Simulation summary

AsPO4 (space group Cc) by hybrid DFT (HSE06) -> enthalpy of formation -1.8 eV per atom
CNOF5 (space group Pm) by rev-vdW-DF2 -> enthalpy of formation -1.4 eV per atom
BeGa2Se4 (space group I-42m) by DFT (r2SCAN) -> effective mass of electrons 0.20 mₑ
Lu2HgO2Cl4 (space group P-3m1) by DFT (r2SCAN) -> enthalpy of formation -2.5 eV per atom
LiMgGa (space group P-62m) by DFT (r2SCAN) -> enthalpy of formation -0.2 eV per atom
ZnScGaO4 (space group R3m) by r²SCAN+rVV10 -> cell volume per atom 11 Å³/atom
RbK2Au3As2 (space group R-3m) by r²SCAN's bands fitted to HSE06's (with spin-orbit coupling) -> signed HSE06+SOC energy gap of the underlying bands (negative = overlap) 1.17 eV
BiCl3 (bismuth chloride) (space group Pnma) by r²SCAN+D4 -> ρ 4.33 g/cm3 [observed: BiCl3 (phase not stated): density = 4.75 g/cm³ (298 K)]